YNiAl2 [P4/mmm] by PBEsol (remark: doubtful: the cell and its end members may not have kept one structure) -> energy of mixing from YAl and NiAl in the Pm-3m structure 240.4 meV/atom